DFT results

LuSeO3Cl (space group Pnma) by DFT-HSE06 → calculated widest gap near the Fermi level 6.145 eV, calculated gap between filled and empty levels 6.145 eV